Computed values

a-InGaZnO4 cooled at a rate of 3 × 10¹² K/s, Zn atom (bonded to 4 O; 3.00 Å from the defect) at an O vacancy holding one H (charge -1; as H on metal; the missing O was bonded to 2 Ga and 1 Zn; nearest metals Ga at 1.6 Å, Zn at 1.7 Å, Ga at 2.1 Å, Ga at 3.1 Å and Zn at 3.5 Å)
functional: r2SCAN
remark: not checked against measurements; a learned potential made the glass; it may ionize in a larger cell; metals trap two of the electrons, and in HSE06 such forms are almost never as stable as charge +1; without the cell's charged background, about 0.2 eV higher per unit of positive charge; with the core hole its sign may differ
initial-state Zn 1s binding-energy shift (relative to its element's mean in the defect-free film): -0.21 eV
initial-state Zn 1s binding-energy shift (relative to the same atom without the defect): -0.05 eV